Calculated properties

Q: What does DFT (r2SCAN) give for a molybdenum atom occupying a hafnium lattice site (site 1 of 2) in Hf2CSe [R3m] (substituted fraction x = 1/14)?
A: The substitution energy E_sub is 2.9 eV.